* As₃Cd₂Ge₂P (C2, no. 5): strained cells' stresses (r²SCAN+rVV10) P-wave modulus M as provided to AMSET 111 GPa
* Cu₂Se₄W (I4̄2m, no. 121), temperature: 900, bands: hse06, carriers: electrons, doping: 19: strained cells' stresses (r²SCAN+rVV10) P-wave modulus M as provided to AMSET 55 GPa
* Ag₃Ge₅P₆ (I4̄3m, no. 217), temperature: 900, bands: hse06, carriers: electrons, doping: 19: strained cells' stresses (r²SCAN+rVV10) P-wave modulus M as provided to AMSET 133 GPa
* In₂S₂Se (I4₁md, no. 109): strained cells' stresses (r²SCAN+rVV10) P-wave modulus M as provided to AMSET 37 GPa
* STe₃ (P3₁21, no. 152), temperature: 300, bands: hse06, carriers: electrons, doping: 19: strained cells' stresses (r²SCAN+rVV10) P-wave modulus M as provided to AMSET 40 GPa
* C₃Lu₂Sc₂ (I2₁3, no. 199), temperature: 600, carriers: holes, doping: 19: DFT-r2SCAN P-wave modulus M as provided to AMSET 162 GPa
* CuHg2AlTe4 (Pmn21): strained cells' stresses (r²SCAN+rVV10) P-wave modulus M as provided to AMSET 71 GPa
* CdI2-type NiO₂: strained cells' stresses (r²SCAN+U+rVV10) P-wave modulus M as provided to AMSET 157 GPa
* AgAuGeSe₃ (Cc, no. 9), temperature: 600, bands: hse06, carriers: electrons, doping: 19: strained cells' stresses (r²SCAN) P-wave modulus M as provided to AMSET 38 GPa
* Mg3CdSb8 (C222): strained cells' stresses (r²SCAN+rVV10) P-wave modulus M as provided to AMSET 54 GPa
* Co₃Ge₃IrSn₃Te₆ (R3̄, no. 148), temperature: 300, bands: hse06, carriers: electrons, doping: 19: strained cells' stresses (r²SCAN) P-wave modulus M as provided to AMSET 164 GPa
* CO₂ (P4₂/mnm, no. 136), temperature: 300, bands: hse06, carriers: electrons, doping: 19: strained cells' stresses (r²SCAN) P-wave modulus M as provided to AMSET 12 GPa
* AsSb (Pnma, no. 62), temperature: 300, bands: hse06, carriers: electrons, doping: 19: strained cells' stresses (r²SCAN) P-wave modulus M as provided to AMSET 44 GPa
* LiNbTcBi (F-43m), temperature: 300, bands: hse06, carriers: holes, doping: 19: strained cells' stresses (r²SCAN) P-wave modulus M as provided to AMSET 216 GPa
* AgAlHg₂Te₄ (I4̄, no. 82), temperature: 300, bands: hse06, carriers: electrons, doping: 19: strained cells' stresses (r²SCAN) P-wave modulus M as provided to AMSET 64 GPa
* STe₅ (C2, no. 5), temperature: 600, bands: hse06, carriers: electrons, doping: 19: strained cells' stresses (r²SCAN+rVV10) P-wave modulus M as provided to AMSET 42 GPa